When trigonal Cr₂PdSe₆ in P-31m (external pressure of 2 GPa) is calculated with HSE06, the density of states within about 0.2 eV of the Fermi level is 0.255 states/eV per atom, the spin polarisation near the Fermi level is 23.87 % and the largest spin moment on one atom is 2.950 μB.